First-principles data

BaIn₂Te₄ (space group #66)
functional: r2SCAN+rVV10
magnetic moment per atom: 0.00 μB/atom

ZnMoN2 (space group P63/mmc)
functional: r2SCAN meta-GGA
calculated smallest valence-to-conduction band separation at the same k-point: 1.66 eV

YTa₃N₆ (space group #14)
functional: r2SCAN meta-GGA
V/N: 12.3 Å^3/atom

InCrO₃ (space group #62)
functional: r2SCAN+U
ρ: 6.78 g/cm^3

CuPtMo₂S₆ (space group #62)
functional: r2SCAN+rVV10
magnetic moment per atom: 0.00 μB/atom

LuGa3O6 (space group P21/c)
functional: r2SCAN meta-GGA
magnetic moment per atom: 0.00 μB/atom

MnFeSb (space group P63mc)
functional: r2SCAN meta-GGA
magnetic moment per atom: 0.00 μB/atom

Bi₂Zn₂Mn₃In₄Te₇Se (space group #25)
functional: r2SCAN+rVV10
ρ: 5.73 g/cm^3
cohesive energy Ec: 3.00 eV per atom

Nb₂VS₉ (space group #11)
functional: r2SCAN+D4
ρ: 3.85 g/cm^3
decomposition energy ΔEd (compound minus competing phases): 24 meV atom⁻¹

LaFe₃O₆ (space group #5)
functional: r2SCAN meta-GGA
energy gain of noncollinear order over the lowest collinear state: 11.5 meV per magnetic atom
energy gain of noncollinear order at fixed geometry: 11.5 meV per magnetic atom
noncoplanar energy gain ΔE vs. the lowest collinear or coplanar spin arrangement: 0.0 meV per magnetic atom
energy lowering from the trial's own spin structure to the most stable one found, whether collinear or non-collinear: 11.5 meV per magnetic atom
angle between the closest noncollinear magnetic moments: 164 degrees
net moment per magnetic atom from an unconstrained noncollinear calculation: 0.00 Bohr magnetons

SrAl₃Ge₂ (space group #10)
functional: r2SCAN meta-GGA
V/N: 22.2 Å^3/atom

LiBe2AlO4 (space group P3m1)
functional: r2SCAN meta-GGA
modulus of rigidity (G): 112 GPa
Young's modulus E: 279 GPa

Mn₂MoO₅(001) (space group #141)
functional: r2SCAN+U
surface energy per unit area: 0.36 J m-2

MgCo₂O₃ (space group #164)
functional: r2SCAN+U
magnetic moment per atom: 0.00 μB/atom

BaAu₂O₂ (space group #141)
functional: AFQMC on cohesion (against r2SCAN)
cohesive energy correction ΔE_coh from AFQMC: -0.06 eV per atom

La₂VO₅ (space group #4)
functional: r2SCAN+U
calculated band gap: 1.12 eV